According to PBEsol on HSE06 geometries, a complex of a Si substitutional on Y and a Si substitutional on Y in cubic yttrium sesquioxide (charge +1, spin 1/2, on the Y site with 6 O at a mean 2.28 Å and the Y site with 6 O at a mean 2.28 Å, about C1 symmetry, nucleus: Y with 6 O at 2.17 to 2.56 Å, with the most spin) (remark: hardly checked against measurements for such a metal; this charge is never the stable one; the orbital term is left out, and may be large; the isotropic part lacks core polarization) has an isotropic HFCC of ⁸⁹Y of -107 MHz and an axial component b of the ⁸⁹Y hyperfine tensor (where A∥ = a + 2b) of -2.70 MHz.